With LDA on r2SCAN+rVV10 geometries, we obtain for a vacuum-separated HfO₂ (101) slab containing 6 cation planes and constructed from the non-centrosymmetric orthorhombic structure (space group Pca2_1) (without surface passivation, polar axis along [001]) (remark: not checked against measurements; it may have no barrier to the lower form; only metastable) an electron potential energy in vacuum outside the positive polar surface minus that outside the negative one of -1.90 eV. Calculations on a vacuum-separated Hf₀.₅Zr₀.₅O₂ (111) slab containing 5 cation planes and constructed from the non-centrosymmetric orthorhombic structure (space group Pca2_1) (polar axis c, Hf and Zr in alternate planes, at +3% biaxial strain, with 1 × (OH⁻ added on the positive face and H⁺ added on the negative face) per 48 Å² cell) with r2SCAN+rVV10 (remark: not checked against measurements; sensitive to the arrangement of H) yield an electron potential energy in vacuum outside the positive polar surface minus that outside the negative one of 0.93 eV and a Δ(E_vac − E_VBM) relative to the bare film (bulk VBM, mean of the two faces) of -0.44 eV. With r2SCAN+rVV10, we obtain for a free-standing (111) film of 5 cation layers cut from polar orthorhombic (Pca21) ZrO2 (polar axis c, with 6 H2O taken up on each face per 46 Å² cell) (remark: not checked against measurements; some molecules are loosely bound and turn easily; sensitive to the arrangement of H) an electron potential energy in vacuum outside the positive polar surface minus that outside the negative one of -2.75 eV and a Δ(E_vac − E_VBM) relative to the bare film (bulk VBM, mean of the two faces) of -0.99 eV.